Computed values

Crystal  System  Functional  Remark  Result
reaction Ru(CH2CHCH2)2(cod)* → Ru(cyclo[CCH2CH2CHCHCH2CH2CH])(CH2CHCH2)2* + H* on Ru(0001) precovered with 7.5 O per nm²  1.59 nm² cell, cod: 1,5-cyclooctadiene  rev-vdW-DF2  this method missed its lab check on clean surfaces' barriers; the barrier may be too high, as the path starts above the reactants' lowest state; any barrier to entering the layer is left out  transition-state energy referenced to the vapor-phase reactant -0.11 eV
reaction MoCp(CO)2(NO)* → MoCp(CO)(NO)* + CO* on Mo(321) precovered with 10.8 H per nm²  1.67 nm² cell  r2SCAN+rVV10//rev-vdW-DF2  the same calculation in rev-vdW-DF2 missed its lab check on clean surfaces' barriers  transition-state energy referenced to the vapor-phase reactant -4.98 eV; transition-state destabilisation relative to the clean surface, both energies referenced to the gas (positive = less stable) 1.52 eV